Computed values

Formula; Case; Theory; Remark; A_iso(¹¹⁵In) [MHz]; Principal value of A(¹¹⁵In) with the smallest magnitude [MHz]; ¹¹⁵In A-tensor principal value (middle by absolute value) [MHz]; Principal hyperfine parameter Aii of ¹¹⁵In (largest in magnitude) [MHz]
amorphous InGaZnO4; "In atom (neighbours O at 2.13, 2.14, 2.19, 2.27, 2.30 and 2.34 Å; nearest metal Zn at 3.09 Å; 4.17 Å from the defect) at interstitial H (charge 0; as H on metal; nearest metals Zn at 1.6 Å, In at 2.0 Å, Zn at 2.5 Å, Zn at 2.7 Å and Ga at 3.0 Å)"; r2SCAN; "a learned potential made the glass; the structure isn't a minimum in HSE06; this method's Ga and In couplings were 30 to 70% too small in two measured radicals; the isotropic part lacks core polarization; this form is never the stable one in HSE06"; -20.6; -19.4; -20.8; -21.7